Simulation summary

## HgSbAs (space group P3m1)
r²SCAN results
ratio of the second-greatest to the greatest of the three principal plasma energies: 0.84
share of sunlight that a flat surface absorbs: 39 %
transmittance of daylight through a film 10 nm thick: 10 %
plasmonic quality −ε1/ε2 at 633 nm: 0.00
reflectance at 633 nm: 58 %
contrast of the reflectance between polarisations at 633 nm: 6 points

## brannerite-type V2CoO6
r2SCAN+U results
shear modulus: 39 GPa
Young's modulus: 96 GPa

## FeMn2B2 (space group P4/mbm)
r2SCAN, with independent particles results
film's extinction coefficient k at 365 nm: 2.57
film's refractive index n at 365 nm: 2.45

## YLa3O6 (space group R-3)
HSE06 results
calculated least direct gap: 5.40 eV
calculated band gap with spin-orbit coupling: 5.37 eV
density: 5.75 g/cm³
energy above competing phases: 1 meV/atom

## ZnMg3N (space group Pm-3m)
r²SCAN results
net magnetic moment: 0.00 μB per atom

## Pd5Co (space group C2/m)
r²SCAN results
density: 11.28 g/cm³
energy above competing phases: 14 meV/atom
cohesive energy: 4.21 eV/atom
states at Fermi level: 0.89 per eV per atom

## Cd3Te2Se (space group Cc)
AMSET without the carriers' screening of phonons (r2SCAN's bands fitted to HSE06's, with spin-orbit coupling) results
share of polar phonons in the pure crystal's scattering of holes at 600 K: 94 %
ratio of the best axis's peak power factor with holes at 600 K by AMSET to the worst axis's at that doping: 1.1
peak power factor with holes at 600 K by AMSET along the best axis: 10.4 μW/(cm K²)
conductivity with 10¹⁹ holes per cm³ at 600 K by AMSET: 25 S/cm
mobility with 10¹⁹ holes per cm³ at 600 K by AMSET: 16 cm²/(V s)

## ZnLi2SiTe4 (space group I-4)
r2SCAN+rVV10, without spin-orbit coupling, over all directions results
mean electron effective mass: 0.77 electron masses

## Rb2InAlF6 (space group Fm-3m)
HSE06 results
formation energy: -3.00 eV per atom

## V2TlCl8 (space group C2/m)
r²SCAN results
density: 2.87 g/cm³
energy above competing phases: 60 meV/atom
cohesive energy: 3.40 eV/atom
states at Fermi level: 0.61 per eV per atom

## Ca3Te2S (space group C2/c)
r2SCAN+rVV10 results
lattice thermal conductivity along a at 300 K by the Boltzmann equation in r2SCAN: 2.30 W/(m K)
lattice thermal conductivity along b at 300 K by the Boltzmann equation in r2SCAN: 2.07 W/(m K)
lattice thermal conductivity along c at 300 K by the Boltzmann equation in r2SCAN: 2.42 W/(m K)
free path beyond which half of the heat is carried at 300 K by the Boltzmann equation in r2SCAN: 50.9 nm
mean lattice thermal conductivity with one isotope of each element at 300 K by the Boltzmann equation in r2SCAN: 2.23 W/(m K)
share of the heat-carrying phonons' scattering that is by four-phonon collisions at 300 K by the Boltzmann equation in r2SCAN: 18.4 %

## alpha-AlLiH4 (space group P2_1/c)
r²SCAN results
density: 0.94 g/cm³
energy above competing phases: 28 meV/atom
cohesive energy: 2.62 eV/atom
lab value: density 0.917 g/cm³ (monoclinic), cohesive energy 1472.7 kJ/mol (298 K)